DFT results

With r2SCAN ΔSCF on r2SCAN+rVV10 geometries, we obtain for a Co atom (in C2CoNO3; bonded to N and 2 C, and to Si and Co of the surface) of reacted Co(CO)3(NO) (split into C2CoNO3 (on Co and Si) and CO (on Co)) on adsorbate-free CoSi2(111) cut to expose an intact Si-Co-Si sandwich layer (coverage 0.91 per nm²) (remark: not checked against measurements; other products may be lower; less sure for a transition metal in a compound) a vacuum-referenced Co 2p3/2 BE shift (WF of the adsorbate-free surface added) from Co coordinated to N and 3 C in Co(CO)3(NO) vapor of -2.52 eV, an initial-state part of the Co 2p3/2 shift (relative to Co bonded to N and 3 C in gaseous Co(CO)3(NO), after adding the adsorbate-free surface's work function) of 0.22 eV and a final-state (screening) part of the Co 2p3/2 shift (relative to Co bonded to N and 3 C in gaseous Co(CO)3(NO), after adding the adsorbate-free surface's work function) of -2.74 eV.
With RPBE ΔSCF on r2SCAN+rVV10 geometries, we obtain for a surface Co atom (bonded to 9 Co, and to O of the adsorbate; 0.2 Å above the adsorbate-free surface's top heavy atom) beside intact adsorbed MeOH on bare Co(0001) (coverage 1.19 per nm²) (remark: about the mean of a spin-split line) a Co 2p3/2 chemical shift referenced to the substrate's own Co 2p3/2 line of -0.14 eV.